TaHf₄N₄ (I4/m) was studied in r2SCAN, where its shear modulus equals 158 GPa, its Young's modulus equals 395 GPa, its Poisson ratio equals 0.25, its density equals 14 g/cm³, its hydrostatic bulk modulus equals 263 GPa and its universal anisotropy index equals 0.12.
Within r2SCAN, FeMnLa₂Si₄ (Amm2) is found to have a shear modulus of 63.2 GPa, a Young's modulus of 153 GPa, a Poisson ratio of 0.21, a density of 5.45 g/cm³, a hydrostatic bulk modulus of 89.3 GPa and a universal anisotropy index of 0.25.
Within r2SCAN, LaAuGe (P63mc) is found to have a shear modulus of 42.9 GPa, a Young's modulus of 110 GPa, a Poisson ratio of 0.29, a density of 9.45 g/cm³, a hydrostatic bulk modulus of 82.0 GPa and a universal anisotropy index of 0.36.
Within r2SCAN, AgCa₃C (P-1) is found to have a shear modulus of 10.9 GPa, a Young's modulus of 28.4 GPa, a Poisson ratio of 0.30, a density of 2.87 g/cm³, a hydrostatic bulk modulus of 22.4 GPa and a universal anisotropy index of 1.7.
Within r2SCAN, Ag₂MgBa₂ (C2/m) is found to have a shear modulus of 9.8 GPa, a Young's modulus of 26.0 GPa, a Poisson ratio of 0.32, a density of 5.10 g/cm³, a hydrostatic bulk modulus of 23.0 GPa and a universal anisotropy index of 1.3.
Within r2SCAN, Co₄BaB₄ (P4₂/n) is found to have a shear modulus of 94.8 GPa, a Young's modulus of 242 GPa, a Poisson ratio of 0.28, a density of 6.95 g/cm³, a hydrostatic bulk modulus of 177 GPa and a universal anisotropy index of 0.45.
Within r2SCAN, MoDyC₂ (Pnma) is found to have a shear modulus of 114 GPa, a Young's modulus of 289 GPa, a Poisson ratio of 0.27, a density of 9.05 g/cm³, a hydrostatic bulk modulus of 209 GPa and a universal anisotropy index of 0.14.
Within r2SCAN, TaHfGe (I4/mmm) is found to have a shear modulus of 75.2 GPa, a Young's modulus of 196 GPa, a Poisson ratio of 0.30, a density of 13.1 g/cm³, a hydrostatic bulk modulus of 167 GPa and a universal anisotropy index of 3.0.
GaV₃N (Cmcm) was studied in r2SCAN, where its shear modulus equals 95.3 GPa, its Young's modulus equals 238 GPa, its Poisson ratio equals 0.25, its density equals 6.64 g/cm³, its hydrostatic bulk modulus equals 154 GPa and its universal anisotropy index equals 0.79.
BeZnSi₂N₄ (I-4) was studied in r2SCAN, where its shear modulus equals 151 GPa, its Young's modulus equals 370 GPa, its Poisson ratio equals 0.23, its density equals 4.18 g/cm³, its hydrostatic bulk modulus equals 224 GPa and its universal anisotropy index equals 0.69.
Within r2SCAN, CuPtZrSc (F-43m) is found to have a shear modulus of 35.1 GPa, a Young's modulus of 96.9 GPa, a Poisson ratio of 0.38, a density of 9.25 g/cm³, a hydrostatic bulk modulus of 137 GPa and a universal anisotropy index of 0.02.
Bi4Te5S (Cm) was studied in r2SCAN+rVV10, where its shear modulus equals 18.1 GPa, its Young's modulus equals 45.1 GPa, its Poisson ratio equals 0.24, its density equals 7.44 g/cm³, its hydrostatic bulk modulus equals 26.8 GPa and its universal anisotropy index equals 1.7.
CsLi₂O₃H₃ (P2₁/m) was studied in r2SCAN, where its shear modulus equals 15.6 GPa, its Young's modulus equals 39.3 GPa, its Poisson ratio equals 0.26, its density equals 3.22 g/cm³, its hydrostatic bulk modulus equals 25.6 GPa and its universal anisotropy index equals 1.3.
alpha-AuTi was studied in r2SCAN, where its shear modulus equals 68.5 GPa, its Young's modulus equals 179 GPa, its Poisson ratio equals 0.31, its density equals 12.1 g/cm³, its hydrostatic bulk modulus equals 156 GPa and its universal anisotropy index equals 1.2.
TiHf₂Si₂ (P4/mbm) was studied in r2SCAN, where its shear modulus equals 108 GPa, its Young's modulus equals 261 GPa, its Poisson ratio equals 0.21, its density equals 8.92 g/cm³, its hydrostatic bulk modulus equals 151 GPa and its universal anisotropy index equals 0.25.
Within r2SCAN, MoWZr (Imma) is found to have a shear modulus of 76.3 GPa, a Young's modulus of 204 GPa, a Poisson ratio of 0.34, a density of 11.2 g/cm³, a hydrostatic bulk modulus of 210 GPa and a universal anisotropy index of 0.07.
Within r2SCAN+rVV10, SnCdP₂ chalcopyrite is found to have a shear modulus of 31.1 GPa, a Young's modulus of 80.9 GPa, a Poisson ratio of 0.30, a density of 4.82 g/cm³, a hydrostatic bulk modulus of 67.5 GPa and a universal anisotropy index of 0.77. In experiments on it, the density is 4.85 g/cm³ (chalcopyrite, 298 K, X-ray).
Within r2SCAN, Al₂Co (P4/mmm) is found to have a shear modulus of 82.0 GPa, a Young's modulus of 204 GPa, a Poisson ratio of 0.25, a density of 4.27 g/cm³, a hydrostatic bulk modulus of 133 GPa and a universal anisotropy index of 0.94.
NbMgSc (P4/nmm) was studied in r2SCAN, where its shear modulus equals 34.9 GPa, its Young's modulus equals 89.0 GPa, its Poisson ratio equals 0.27, its density equals 4.14 g/cm³, its hydrostatic bulk modulus equals 63.4 GPa and its universal anisotropy index equals 0.80.
Within r2SCAN+rVV10, ZrNBr (Pmmn) is found to have a shear modulus of 30.2 GPa, a Young's modulus of 73.5 GPa, a Poisson ratio of 0.22, a density of 4.77 g/cm³, a hydrostatic bulk modulus of 28.6 GPa and a universal anisotropy index of 5.7.
Sn₂AlIn (P4/mmm) was studied in r2SCAN, where its shear modulus equals 6.7 GPa, its Young's modulus equals 19.3 GPa, its Poisson ratio equals 0.43, its density equals 6.41 g/cm³, its hydrostatic bulk modulus equals 46.6 GPa and its universal anisotropy index equals 1.5.
NiS₂O₈ (R3) was studied in r2SCAN+U, where its shear modulus equals 14.0 GPa, its Young's modulus equals 34.6 GPa, its Poisson ratio equals 0.23, its density equals 2.74 g/cm³, its hydrostatic bulk modulus equals 21.7 GPa and its universal anisotropy index equals 0.19.
Within r2SCAN+rVV10, ZrLaSb₂ (R-3m) is found to have a shear modulus of 40.0 GPa, a Young's modulus of 102 GPa, a Poisson ratio of 0.28, a density of 6.76 g/cm³, a hydrostatic bulk modulus of 76.7 GPa and a universal anisotropy index of 2.5.
Pd₄Mg₃Sb (R-3m) was studied in r2SCAN, where its shear modulus equals 39.5 GPa, its Young's modulus equals 106 GPa, its Poisson ratio equals 0.34, its density equals 7.87 g/cm³, its hydrostatic bulk modulus equals 112 GPa and its universal anisotropy index equals 1.8.